DFT results

Task: estimate the optB88-vdW//rev-vdW-DF2 result for *CH<sub>2</sub>C(O)CHC(CH<sub>2</sub>)O + *O → *CH<sub>2</sub>C(O)CHC(CH)O + *OH on Mo(321) (remark: the same calculation in rev-vdW-DF2 missed its lab check).
Answer: activation barrier from the separately adsorbed reactants 1.33 eV

Q: What does RPBE//rev-vdW-DF2 give for *C<sub>2</sub>H<sub>5</sub> + *O → *CH<sub>3</sub>CH + *OH on Ru(10-15)?
A: The activation barrier from the separately adsorbed reactants is 1.81 eV.

Task: estimate the optB88-vdW//rev-vdW-DF2 result for *Rh(CH<sub>2</sub>CHCHCH<sub>2</sub>) + *O → *Rh(CH<sub>2</sub>CHCHCH) + *OH on Rh(111) (remark: the same calculation in rev-vdW-DF2 missed its lab check).
Answer: activation barrier from the separately adsorbed reactants 1.57 eV

Task: estimate the RPBE//rev-vdW-DF2 result for *CH<sub>2</sub>CHCH<sub>2</sub> + *O → *CH<sub>2</sub>CHCH + *OH on Ir(111) (remark: a lower path, on which other bonds change too, may exist).
Answer: activation barrier from the separately adsorbed reactants 1.42 eV

Q: What does optB88-vdW//rev-vdW-DF2 give for AlH(CH<sub>3</sub>)<sub>2</sub>F(ads) + TiF<sub>3</sub>(ads) → Ti(CH<sub>3</sub>)F<sub>3</sub>(ads) + AlH(CH<sub>3</sub>)F(ads) on Al-terminated γ-TiAl(110) (remark: the same calculation in rev-vdW-DF2 missed its lab check; the barrier may be too low, as DFT didn't follow the whole path)?
A: The activation barrier from the separately adsorbed reactants is 0.49 eV.